Simulation summary

[vdW-DF2] ZnEt2 on the adsorbate-free Ru(0001) surface, coverage 0.63 per nm², reacted: split into ZnC2H5 (on Ru) and C2H5 (on Ru), 1 Zn-C bond opened: minimum C-Ru distance between adsorbate C and surface Ru = 2.24 Å